Simulation summary

Calculations on Cs3RbK2F6 in C2/m with r²SCAN yield a formation energy of -2.86 eV/atom.

With r2SCAN+U+rVV10, we obtain for TlAgMnI₄ in I4̄ a formation energy of -0.58 eV/atom.

Calculations on NiZnGa2 in Cmcm with r²SCAN yield a formation energy of -0.19 eV/atom.

Measurements on NaNbO3 (Pbcm) find a formation enthalpy of -1315.9 kJ/mol (298 K). With r²SCAN, we obtain for NaNbO3 in Pmc21 a formation energy of -2.74 eV/atom.

With r²SCAN, we obtain for Ti₅NbPt₂ in P4̄m2 a formation energy of -0.68 eV/atom.

With r²SCAN, we obtain for V5MoRh2 in Amm2 a formation energy of -0.29 eV/atom.

Calculations on BaYFe₄O₇ in P2₁ with r2SCAN+U yield a formation energy of -2.23 eV/atom.

Calculations on Nb₃CSb in Cmcm with r²SCAN yield a formation energy of -0.45 eV/atom.